First-principles data

Calculations on Co5NiCu2 (Pmm2) with HISS yield a density of states within about 0.4 eV of the Fermi energy of 0.274 states/eV per atom, a spin polarisation of the electronic states near the Fermi level of -25.81 % and a largest local magnetic moment (spin contribution) of 2.218 μB.